{"formula": "Ge-Ge bond oxidation of GeH(GeH3)(OH)-GeH3 (germanium cluster model) by H2O2 with F⁻ in aqueous solution", "case": "3 more explicit waters, c(etchant) = 1 mol/L, etchant preassembled, oxidation in one step", "xc": "PBE0-D3(BJ)/SMD//B3LYP-D4", "remark": "this method missed its lab check; ωB97M-V's barriers for Ge and SiGe are far above those from measured etch rates", "maximum Gibbs energy rise from the reactants or any minimum to a later transition state at 25 °C [kJ mol⁻¹]": 131.3, "log10(k_Eyring/s⁻¹) per bond at 25 °C with 1 mol/L pre-associated etchant": -10.2}
{"formula": "amorphous 1:3:6 indium-gallium-zinc oxide", "case": "O atom (bonded to 2 Ga and 1 Zn at 1.85 to 1.96 Å), quenched structure 8, no defects", "xc": "r2SCAN with semicore states", "remark": "such values missed their lab check; a learned potential made the glass", "¹⁷O QCC (C_Q) [MHz]": 4.96}
{"formula": "model 3 of the SiO2/Si(001) interface", "case": "Si atom (bonded to 1 H at 1.49 Å and 3 Si at 2.31 to 2.33 Å; bonded to the added H; 2.1 Å into the Si from the interface) at a Si vacancy with added H (charge 0; spin moment 1 μB; 3.0 Å into the Si from the interface) in a stack", "xc": "HSE06 ΔSCF", "remark": "atoms' shifts narrowly missed their lab check; one small model of the interface; the mean of any spin-split line; atoms move off their sites; the frozen core made Si's shifts 12% too large in test molecules", "silicon 2p core-electron binding energy relative to its average inside the Si with the defect absent [eV]": -0.16}
{"formula": "SiH3(NMe2) adsorbed on α-cristobalite SiO2(101) with 4.9 OCH3 per nm²", "case": "intact molecule, surface coverage 0.61 nm^-2", "xc": "RPBE-D3//r2SCAN+rVV10", "remark": "not checked against measurements; at best metastable, as a reacted form is lower in r2SCAN+rVV10", "E_slab+ads − E_slab − E_ads,free [eV]": -0.36}
{"formula": "the reaction Si2H6* → 2 SiH3* on Si-terminated Mo3Si(110) precovered with 3.7 PF3 per nm²", "case": "1.35 nm² cell", "xc": "RPBE//rev-vdW-DF2", "remark": "the layer rearranges into a higher form than its reference, and a lower one may exist; the saddle is mainly another motion than the bond's breaking", "activation barrier for the back reaction starting from separately adsorbed products [eV]": 0.75, "ETS relative to the gas-phase reactant [eV]": 0.57}
{"formula": "ZrSiO4 with an amorphous structure", "case": "reaction Si-O + NH3 → Si-NH2 + H-O of one molecule with one Si-O bond, lowest identified by screening such bonds", "xc": "r2SCAN+rVV10", "remark": "this method missed its lab check on reaction energies; a learned potential made the glass; the search is unsure in glasses with a metal", "reaction energy ΔE referenced to the isolated molecule and the bare glass, negative if favorable [eV]": -1.07}
{"formula": "rutile SnO2", "sg": "P42/mnm", "case": "Ir incorporated on the Sn sublattice (Ir_{Sn}), lowest formation energy configuration for each q", "xc": "HSE", "remark": "not checked against measurements", "transition level ε(+/2+) measured from the VBM [eV]": 0.28, "dε(+2/+1)/dP, referenced to the VBM [meV/GPa]": -2, "pressure coefficient of the (+2/+1) transition level relative to the conduction band, as depth below the CBM [meV/GPa]": 57}
{"formula": "reaction Ru(CH2CHCH2)2(cod)* → Ru(CH2CHCH2)(CH2CHCH)(cod)* + H* on Ru(0001) precovered with 7.5 CO per nm²", "case": "1.59 nm² cell, cod: 1,5-cyclooctadiene", "xc": "harmonic transition-state theory on optB88-vdW//rev-vdW-DF2", "remark": "the same calculation in rev-vdW-DF2 missed its lab check on clean surfaces' barriers; any barrier to entering the layer is left out; may be too fast, as any rise to the separated fragments isn't counted", "log10(reaction probability per collision from the gas) at 300 °C, site blocking by the layer ignored": 0.0}